Simulation summary

When Ba$_{2}$ZrTiO$_{6}$ (Fm-3m, no. 225) (-1.5% uniaxial strain along [111]) is calculated with rigid-ion Morse (force field), the cell volume per atom is 14 Å^3/atom. We ran LDA on CoPdSi (F-43m, no. 216) and found that its cell volume per atom is 13 Å^3/atom.